We ran r2SCAN+rVV10 shifted to the HSE06 gap on orthorhombic Ca3Al2Sb4 (Pnnm, no. 58) and found that its index of refraction for a-polarized light (589 nm) is 3.83, its refractive index along the b axis at 589 nm is 4.11 and its index of refraction for c-polarized light (589 nm) is 4.05.
When MnBr2·2H2O (C2/m) is calculated with r2SCAN+U+rVV10 shifted to the HSE06 gap, the refractive index along the b axis at 589 nm is 1.72, the index of refraction at 589 nm along a principal axis tilted 40° from a is 1.75 and the n at 589 nm along the indicatrix axis 48° from the crystallographic c axis is 1.84.
When monoclinic MnPtSbO6 (C2/c, no. 15) is calculated with r2SCAN+U shifted to the HSE06 gap, the index of refraction for a-polarized light (589 nm) is 2.58, the refractive index along the b axis at 589 nm is 2.99 and the refractive index n for 589 nm light polarised normal to (001) is 3.56.
When monoclinic Cu2HfSe2S (C2/m, no. 12) is calculated with r2SCAN shifted to the HSE06 gap, the index of refraction at 589 nm along a principal axis tilted 19° from a is 3.29, the refractive index along the b axis at 589 nm is 3.36 and the n at 589 nm along the indicatrix axis 25° from the crystallographic c axis is 3.60.
When orthorhombic NaMoO2(AsO4) (Pca2_1, no. 29) is calculated with r2SCAN shifted to the HSE06 gap, the index of refraction for a-polarized light (589 nm) is 1.93, the refractive index along the b axis at 589 nm is 1.89 and the index of refraction for c-polarized light (589 nm) is 2.00.
When RbNdSi(CN2)4 (I-4) is calculated with r2SCAN shifted to the HSE06 gap, the ordinary-ray index of refraction at a wavelength of 589 nm is 1.90 and the index of refraction for c-polarized light (589 nm) is 1.64.
We ran r2SCAN+rVV10 shifted to the HSE06 gap on triclinic LaNCl3 (P-1, no. 2) and found that its n at 589 nm along the indicatrix axis 32° from the crystallographic c axis is 1.71, its index of refraction at 589 nm along a principal axis tilted 17° from b is 1.74 and its index of refraction at 589 nm along a principal axis tilted 29° from a is 1.76.
We ran r2SCAN shifted to the HSE06 gap on triclinic Cr2RuSe4 (P-1, no. 2) and found that its index of refraction at 589 nm along a principal axis tilted 6° from b is 3.57, its index of refraction at 589 nm along a principal axis tilted 26° from a is 3.65 and its n at 589 nm along the indicatrix axis 29° from the crystallographic c axis is 4.03.
When triclinic C26H12N4S2 (P-1, no. 2) is calculated with r2SCAN+rVV10 shifted to the HSE06 gap, the n at 589 nm along the indicatrix axis 49° from the crystallographic c axis is 4.45, the index of refraction at 589 nm along a principal axis tilted 29° from a is 1.46 and the index of refraction at 589 nm along a principal axis tilted 34° from b is 2.19.
When orthorhombic LiGaH4 (Cmcm, no. 63) is calculated with r2SCAN shifted to the HSE06 gap, the index of refraction for a-polarized light (589 nm) is 1.77, the refractive index along the b axis at 589 nm is 1.80 and the index of refraction for c-polarized light (589 nm) is 1.75.
When orthorhombic TlPdPaSe3 (Cmcm, no. 63) is calculated with r2SCAN+rVV10 shifted to the HSE06 gap, the index of refraction for a-polarized light (589 nm) is 3.87, the refractive index along the b axis at 589 nm is 3.48 and the index of refraction for c-polarized light (589 nm) is 4.82.
We ran r2SCAN+U shifted to the HSE06 gap on monoclinic CaMgCrO4F (C2/c, no. 15) and found that its refractive index n for 589 nm light polarised normal to (001) is 1.89, its index of refraction for a-polarized light (589 nm) is 1.93 and its refractive index along the b axis at 589 nm is 1.96.
When tetragonal RbAg2AsS4 (I-42m, no. 121) is calculated with r2SCAN+rVV10 shifted to the HSE06 gap, the ordinary-ray index of refraction at a wavelength of 589 nm is 2.65 and the index of refraction for c-polarized light (589 nm) is 2.44.
We ran r2SCAN+U shifted to the HSE06 gap on CuMoF6 (P-1) and found that its index of refraction at 589 nm for light polarized almost perpendicular to the ac-plane is 1.78, its index of refraction at 589 nm along a principal axis tilted 40° from a is 1.92 and its n at 589 nm along the indicatrix axis 41° from the crystallographic c axis is 2.25.
We ran r2SCAN shifted to the HSE06 gap on orthorhombic NaCm(CO3)2 (Pmc2_1, no. 26) and found that its index of refraction for a-polarized light (589 nm) is 1.77, its refractive index along the b axis at 589 nm is 1.74 and its index of refraction for c-polarized light (589 nm) is 1.64.
When orthorhombic FeCr2SeS3 (Imm2, no. 44) is calculated with r2SCAN shifted to the HSE06 gap, the index of refraction for a-polarized light (589 nm) is 3.18, the refractive index along the b axis at 589 nm is 3.39 and the index of refraction for c-polarized light (589 nm) is 3.42.
We ran r2SCAN+rVV10 shifted to the HSE06 gap on monoclinic Tl5Br2F3 (C2/m, no. 12) and found that its index of refraction at 589 nm along a principal axis tilted 22° from a is 2.33, its n at 589 nm along the indicatrix axis 31° from the crystallographic c axis is 2.35 and its refractive index along the b axis at 589 nm is 2.38.
When monoclinic PbLa2F8 (C2/m, no. 12) is calculated with r2SCAN shifted to the HSE06 gap, the index of refraction at 589 nm along a principal axis tilted 37° from a is 1.69, the refractive index along the b axis at 589 nm is 1.72 and the n at 589 nm along the indicatrix axis 15° from the crystallographic c axis is 1.72.
We ran r2SCAN+rVV10 shifted to the HSE06 gap on tetragonal ZnInGaTe4 (I-4, no. 82) and found that its ordinary-ray index of refraction at a wavelength of 589 nm is 3.44 and its index of refraction for c-polarized light (589 nm) is 3.49.
We ran r2SCAN shifted to the HSE06 gap on tetragonal KF4 (P4/mbm, no. 127) and found that its ordinary-ray index of refraction at a wavelength of 589 nm is 1.83 and its index of refraction for c-polarized light (589 nm) is 1.37.
When Ca2MgAl2Si3O12 (P1) is calculated with r2SCAN shifted to the HSE06 gap, the index of refraction at 589 nm along a principal axis tilted 45° from a is 1.68, the n at 589 nm along the indicatrix axis 46° from the crystallographic c axis is 1.69 and the index of refraction at 589 nm along another principal axis inclined at 45° to a is 1.70.
We ran r2SCAN shifted to the HSE06 gap on tetragonal Li2AgVSe4 (I-4, no. 82) and found that its ordinary-ray index of refraction at a wavelength of 589 nm is 3.96 and its index of refraction for c-polarized light (589 nm) is 4.42.
We ran r2SCAN+rVV10 shifted to the HSE06 gap on monoclinic CeBr2Cl6 (C2/c, no. 15) and found that its refractive index at 589 nm normal to the bc plane is 1.93, its refractive index along the b axis at 589 nm is 2.27 and its index of refraction for c-polarized light (589 nm) is 2.34.
We ran r2SCAN+rVV10 shifted to the HSE06 gap on orthorhombic SrEr2Se4 (Pnma, no. 62) and found that its index of refraction for a-polarized light (589 nm) is 2.63, its refractive index along the b axis at 589 nm is 2.70 and its index of refraction for c-polarized light (589 nm) is 2.69.